{"formula": "H interstitial defect in the vicinity of the orthorhombic Hf0.5Zr0.5O2(100)/a-Al2O3 interface", "case": "distance to interface 1 = 1.4 Å, in a-Al2O3, CN(O) = 1 at q = +1, CN(Hf) = 1 and CN(Zr) = 1 at q = -1", "xc": "TASK", "remark": "one site in one model; its depth differs with its charge; the same calculation in HSE06 missed its lab check", "(+1/-1) charge transition level above the VBM of orthorhombic Hf0.5Zr0.5O2 [eV]": 3.70}
{"formula": "NH-decorated O vacancy near the interface of orthorhombic Hf0.5Zr0.5O2(100) on an amorphous SiO2 layer", "case": "in o-Hf0.5Zr0.5O2, 0.3 Å away from interface 1", "xc": "HISS", "remark": "one site in one model; the same calculation in HSE06 missed its lab check", "(0/-1) charge transition level above the VBM of orthorhombic Hf0.5Zr0.5O2 [eV]": 6.07}